## C₂₂H₂₈N₂O₂S₂ (C2)
r2SCAN+rVV10 results
electric field gradient Vzz at O: -18.9 ×10²¹ V/m²
(Vxx − Vyy)/Vzz at the O site: 0.84
abs(CQ) for O: 11.7 MHz
highest O NQR frequency: 3.17 MHz
electric field gradient Vzz at N: -11.9 ×10²¹ V/m²
(Vxx − Vyy)/Vzz at the N site: 0.08

## CuSr₂IO₆ (I4/m)
DFT (r2SCAN) results
electric field gradient Vzz at Sr: -3.95 ×10²¹ V/m²
(Vxx − Vyy)/Vzz at the Sr site: 0.00
abs(CQ) for Sr: 29.1 MHz
highest Sr NQR frequency: 4.85 MHz
electric field gradient Vzz at Cu: -1.13 ×10²¹ V/m²
(Vxx − Vyy)/Vzz at the Cu site: 0.00